Formula & Symmetry & Case & Theory & Length of the defect's N-N bond [Å] \\
\hline
wurtzite GaN & P63mc & interstitial N, charge +2, C1 but nearly Cs symmetry & HSE06 at r²SCAN's lattice & 1.175 \\